With the study of adsorption in HSE06+D4 (starting from r2SCAN's structures), we obtain for the Sc₂Rh₃In (11-20) surface (P-3m1) an adsorption energy of CO by HSE06+D4 of -2.29 eV.

With r2SCAN, we obtain for Cu₂ScTe₃ (C2/m) a shear modulus of 19 GPa and a Young's modulus of 49 GPa.